Compound & System & Functional & Remark & Result \\
\hline
EtOH/TiC(100), clean & non-dissociative adsorption, θ = 0.82 nm⁻² & vdW-DF2 & - & shortest interfacial O-Ti bond, adsorbate O to substrate Ti 2.32 Å \\
Mo(CO)6 adsorbed on chlorinated rutile TiO2(110), with 2.6 terminal Cl and 2.6 bridging Cl per nm² & coverage 0.87 per nm², intact & r2SCAN+rVV10 & - & shortest interfacial O-Ti bond, adsorbate O to substrate Ti 2.28 Å; maximum adsorption-induced Mo–C bond length change -0.052 Å; maximum adsorption-induced C–O bond length change 0.019 Å \\
SiI$_{3}$OCH(CH$_{3}$)$_{2}$ adsorbed on the Si/Ti termination of Ti$_{5}$Si$_{3}$(0001) & - & rev-vdW-DF2 & the program warned about an electronic state; an adsorbate has partly split & nearest-neighbour O_ads–Ti_surf distance 2.17 Å; shortest bond between an Si atom of the adsorbate and an Si atom of the surface 2.65 Å; nearest-neighbour Si_ads–Ti_surf distance 2.74 Å; nearest-neighbour I_ads–Ti_surf distance 2.74 Å; nearest-neighbour I_ads–Si_surf distance 3.06 Å; adsorbate C–C bond length 1.51 Å \\